{"formula": "HfZrSeTe3", "sg": "P3m1", "case": "Br substituting for Te (site 2 of 6), 1 in 18", "xc": "PBE+D3(BJ)", "substitutional energy [eV]": -0.87}